Computed values

BaLaFeNbO6 in I-4 | vdW-DF2 | density of states within about 0.2 eV of the Fermi level: 0.367 states/eV per atom | spin polarisation near the Fermi level: -100 % | largest spin moment on one atom: 3.560 μB
Pt2Ni3 in I4/mmm, no. 139 | r2SCAN meta-GGA | density of states within about 0.2 eV of the Fermi level: 1.083 states/eV per atom | spin polarisation near the Fermi level: -67.61 % | shear modulus (Hill average): 94.41 GPa | Young's modulus (Hill average): 249.0 GPa | elastic constant C11: 366.2 GPa | elastic constant C12: 156.4 GPa
D03-ordered triiron aluminide, +1.5% uniaxial deformation along [110], cell otherwise fixed | r2SCAN meta-GGA | density of states within about 0.2 eV of the Fermi level: 0.922 states/eV per atom | mean Fermi velocity: 3.073 10⁵ m/s | spin polarisation near the Fermi level: -64.13 % | largest spin moment on one atom: 2.692 μB [measured: unstrained Fe3Al (D03, Fm-3m): ordered moment 2.14 μB (for Fe, the other Fe site, not Fe1)]
BaNiIrSi2 in I-4m2, no. 119, with the lattice vectors of BaPtIrSi2 | HSE06 hybrid DFT | density of states within about 0.2 eV of the Fermi level: 0.347 states/eV per atom